When interstitial H near the polar-face SiO2/4H-SiC interfaces, model 3 (0.1 Å into the amorphous SiO2 from interface 2, the C face, (000-1), of 4H-SiC against SiO2, bonded to 1 C at charge +1, bonded to 1 Si at charge -1) is calculated with r2SCAN meta-GGA (remark: one site in one model; its depth differs with its charge; the same calculation in HSE06 missed its lab check), the effective correlation energy U (charge 0) is -1.49 eV.
When interstitial-type O defect near the boundary of non-crystalline Al2O3 on non-crystalline InGa3Zn2O8 (4.4 Å into the amorphous InGa3Zn2O8 from interface 1, bonded to 1 In + 2 O at charge +2, bonded to 1 Ga + 1 In + 1 Zn at charge -2) is calculated with r2SCAN meta-GGA (remark: one site in one model; its depth differs with its charge; the same calculation in HSE06 missed its lab check), the effective correlation energy U (charge +1) is 0.19 eV.